Computed values

MS-PBEl predicts that lutetium at the strontium position in scheelite-type strontium tungsten oxide (25% Lu) has a calculated maximum bandgap in the neighbourhood of the Fermi energy of 3.780 eV and a calculated energy gap between occupied and unoccupied states of 0.000 eV.
PBEsol predicts that an AgBi2S3Cl(010) slab (space group No. 11) (7.9 Å film) has an ionisation energy of 5.2 eV.
r2SCAN predicts that Pt10CdSbSi2 (space group No. 139) has a density of electronic states g(E) within roughly 0.4 eV on either side of the Fermi level of 0.286 states/eV per atom and a mixing enthalpy with respect to P4/mmm Pt5CdSi and P4/mmm Pt5SbSi of -43.91 meV atom⁻¹.
HSE06 gives Fe5Co3Pt8 (space group No. 6) a density of electronic states g(E) within roughly 0.4 eV on either side of the Fermi level of 0.295 states/eV per atom, an electron spin polarization in an energy window around E_F of -26.03 % and a maximum site-projected spin moment of 3.572 Bohr magnetons.
PBEsol gives zinc at the aluminum position (site 1 of 2) in Ga3Al4P7 (space group No. 44) (1 in 8) a substitutional energy of 1.4 eV.
PBEsol gives a neutral vacancy on the ytterbium sublattice in YbIr2 (space group No. 227) (24-atom cell) (remark: doubtful: the average over energy may be far from the value at the Fermi level itself, and can even change the other way) a density of electronic states g(E) within roughly 0.4 eV on either side of the Fermi level of 1.105 states/eV per atom.
TM predicts that a MnP-type vanadium(II) sulfide(110) slab (8.3 Å film) has an E_vac − E_F of 4.3 eV.
r2SCAN gives a neutral vacancy on the silver sublattice in Sc6CoAg2 (space group No. 38) (27-atom cell) a density of electronic states g(E) within roughly 0.4 eV on either side of the Fermi level of 1.337 states/eV per atom.
TPSS predicts that a sheet of Nb2CSTe (space group P3m1) (2 layers) (remark: doubtful) has an E_vac − E_F of 5.8 eV.
PBEsol predicts that TiNb (space group No. 129) has a volume of 17 Å^3/atom.
PBEsol predicts that a SrNi2Ge2(101) slab (space group No. 139) (11.5 Å film) has a density of electronic states g(E) within roughly 0.2 eV on either side of the Fermi level of 0.674 states/eV per atom.
r²SCAN0 gives a neutral vacancy on the cadmium sublattice (site 1 of 2) in Cd2AlBiO6 (space group No. 146) (40-atom cell) a calculated maximum bandgap in the neighbourhood of the Fermi energy of 1.543 eV, a total spin magnetic moment of the cell of 2 Bohr magnetons and a maximum site-projected spin moment of 0.400 Bohr magnetons.
PBEsol predicts that a Pd7SnGe2(100) slab (space group No. 139) (6.0 Å film) has a calculated energy band gap of 0.0 eV.
HSE06 predicts that Nb16CuPt (space group No. 65) has a calculated energy band gap of 0.0 eV.
PBEsol predicts that a SrMg2AuGa(100) slab (space group No. 107) (6.6 Å film) has a specific surface energy of 0.9 J m-2.
PBEsol gives the (101) surface of NbRu3Ge2 (space group P4/mmm) (11.4 Å film) a density of electronic states g(E) within roughly 0.2 eV on either side of the Fermi level of 0.622 states/eV per atom.